Calculated properties

(001) tetragonal NiAuZn surface (space group P4mm, No. 99), sites: 1; RPA, on RPBE's structures (remark: relaxed again to a volume 8% larger than its try's); adsorption energy of OH in the random phase approximation: 1.00 eV
orthorhombic nickel digermanide (NiGe2) (space group Cmce, No. 64), (110)-oriented surface; RPA, on RPBE's structures; adsorption energy of OH in the random phase approximation: -0.14 eV